Computed values

| Crystal | Case | Functional | Remark | Mean energy of the Hf d level in the conduction band relative to the VBM [eV] | Hf d-band minimum in the conduction band (relative to EV) [eV] | E_top − E_VBM for the Hf d level in the conduction band [eV] | Occupancy of the Hf d level in the conduction band [%] | Percentage hafnium character of the resonant Hf d level in the conduction band [%] |
|---|---|---|---|---|---|---|---|---|
| GaN (P63mc) with Hf on 2.78% of the Ga sites (1.2×10²¹ cm⁻³) | periodic array of neutral dopants, at the undoped r2SCAN lattice, no spin-orbit coupling | LAK on r2SCAN geometries | not checked against measurements | 4.93 | 4.71 | 5.39 | 0.0 | 49 |